compound	system	theory	remark	energy of the transition state with respect to the neutral site plus free HCl [eV]
normal Si–Si bond in the vicinity of the Si0.5Ge0.5(001)/SiO2 interface (Si0.5Ge0.5 at the in-plane lattice constant of Si)	1.6 Å into the Si0.5Ge0.5 from interface 1, total charge 0, reaction: Si-Si + HCl → Si-Cl + H-Si	HISS	one path at one site in one model; more than one step, with one saddle converged; not checked against measurements	2.28